Ti(0001) at a terrace loading of 3.4 F/nm², etch step *TiF3 + *F → TiF4(g) (the Ti is an adatom, and takes F from the terrace), 1.19 nm² surface cell by RPBE//r2SCAN+rVV10 (remark: not checked against measurements; a higher saddle may lie on the way; its electronic state is in doubt; r2SCAN+rVV10's magnetism here may be an artefact) => activation barrier 0.45 eV, reverse barrier (from the adsorbed products) 0.15 eV, overall barrier (largest rise from any state to a later one, desorption included) 2.69 eV
Σ43 (761)[-111] symmetric tilt grain boundary in bcc W by PBEsol + SOC + Landauer transport (remark: the same calculation in r2SCAN missed its lab check) => specific resistance 1.14 fΩ m², mean electron reflection probability 46.4 %, Landauer conductance per area 0.4076 ×10¹⁵ S/m²
rubidium–xenon neutral-atom pair in isolation, lowest state found, referenced to the free atoms by scalar-relativistic CCSD(T) (remark: not checked against measurements) => interaction energy (4 Å apart) 0.037 eV
cubic trinickel silicide in Pm$\bar{3}$m, C$_{\mathrm{i}}$ diffusion by PBEsol on rescaled r2SCAN geometries (remark: not checked against measurements) => migration barrier for diffusion in three dimensions (without zero-point energy) 2.19 eV, migration barrier for diffusion in three dimensions (with zero-point energy from r2SCAN) 2.13 eV